DFT results

Ag2AlAsS4 (P1), Zn substituting for As, 1 in 4 / HSE06 (remark: doubtful: it includes the strain energy of another functional's geometry) / substitution energy -1.47 eV
tetragonal Ta3W (P4/mmm), neutral V_Ta defect (next to 8 Ta), W-rich case, periodic cell with 32 atoms / PBEsol / E_f 2.83 eV
CuCd2GaS4 (Cm), Sn substituting for Ga, 1 in 4 / HSE06 (remark: doubtful: it includes the strain energy of another functional's geometry) / substitution energy 1.50 eV
TaMo6 (I4/mmm) / SevenNet-0 (machine-learned potential) / formation energy -0.08 eV atom⁻¹
tetragonal Fe9Co2Pt (P4/mmm) / LDA / D(E) averaged from about 0.4 eV below to about 0.4 eV above E_F 0.919 states/eV per atom / spin polarisation in the vicinity of the Fermi level -24.20 % / highest spin moment of any atom 2.635 Bohr magnetons
orthorhombic YNiGe (Pnma) / HSE06 / D(E) averaged from about 0.4 eV below to about 0.4 eV above E_F 0.422 states/eV per atom
triclinic ordered Cs0.5Rb0.5Hg (P-1) / HSE06 / formation energy -0.21 eV atom⁻¹
UPd2Ge2 (I4/mmm), (100) surface, 4.1 Å film / r2SCAN (remark: not the ground state) / net spin moment 0.62 μ_B/atom
AsSe2, neutral V_As defect in a sheet, Se-rich case, periodic cell with 30 atoms / PBEsol (remark: doubtful) / E_f 1.77 eV
monoclinic ordered CaIrGa0.5Al0.5 (C2/c), Ru_Ir defect, 1-in-8 replacement / PET-OMat-S (machine-learned potential) / substitution energy 1.22 eV
monoclinic Ta2Nb4As3P3 (C2), Ge_P defect (next to 3 Nb and 3 Ta), 1-in-9 replacement / PBEsol / substitution energy 1.68 eV
cubic ordered Mg0.5Zn0.5La (1 1 0) (Fm-3m), 5.4 Å thin film / r2SCAN / mean distance to the closest neighbouring atom 3.100 angstrom / distance between the top and bottom atomic planes of the slab 2.883 angstrom / minimum interatomic distance 3.011 angstrom
orthorhombic KRbCdCl2Br2 (Cmcm) / r2SCAN (remark: doubtful) / orientationally averaged effective hole mass (harmonic average) 1.815 m₀
MgAgAs-type TiPtGe, Te_Ge defect, 25% Te doping / r2SCAN / net spin magnetization integrated over the cell 2 Bohr magnetons / highest spin moment of any atom 0.566 Bohr magnetons
tetragonal ordered PbS0.25Se0.75 (P4/mmm), neutral V_Se defect (site 1 of 2), 32-atom simulation cell, with respect to the elemental phases / r2SCAN / E_f 2.49 eV
rhombohedral Ti2RhC (11-20) (R-3m), 4.4 Å thin film / PBEsol / surface formation energy 2.75 J/m^2
monoclinic Mg4TiSiO8 (C2/m), Bi_Si defect, 1-in-4 replacement / PBEsol / net spin magnetization integrated over the cell 1 Bohr magnetons / highest spin moment of any atom 0.188 Bohr magnetons
trigonal Ge11Si (P31m), neutral V_Ge defect (site 2 of 5), Ge-rich case, periodic cell with 72 atoms / AM05 (remark: doubtful: it includes the strain energy of another functional's geometry) / E_f 2.06 eV
monoclinic LaPdBi2 (C2/m), neutral V_Pd defect, 32-atom simulation cell, with respect to the elemental phases / HSE06 (remark: doubtful: it includes the strain energy of another functional's geometry) / E_f 1.07 eV
tetragonal SrRu2GeAs (I4mm), neutral V_As defect, calculated in a cell of 25 atoms / r2SCAN / average outward movement of the atoms coordinating the defect site -0.163 angstrom / maximum host-atom displacement 0.575 angstrom
cubic ZnPb3S4 (Pm-3m) / SevenNet-l3i5 (machine-learned potential) / formation energy -0.42 eV atom⁻¹
chalcopyrite-type ZnGeP2, Nb_Zn defect, 1-in-8 replacement / PET-OMat-S+D3(BJ) (machine-learned potential) / substitution energy 1.77 eV
RuCo2Ni2Al5 (P4mm), (110) surface, 8.2 Å film / HSE12s / net spin moment 0.34 μ_B/atom
trigonal La2Pt3PdSn2 (P3m1) / MACE-MPA-0 (machine-learned potential) / atomic volume 22.9 Å^3/atom